Calculated properties

Formula  Space group  Case  Functional  Remark  First inflection of the Al K edge with a whole hole [eV]  First peak of the Al K edge with a whole hole [eV]  Tallest peak of the Al K edge with a whole hole [eV]
TiNb2Mn4Al  P4/mmm  element: Al, hole: whole  r²SCAN, with a whole hole  may be 1 to 2 eV off in a magnet with no gap  1558.8  1566.2  1566.2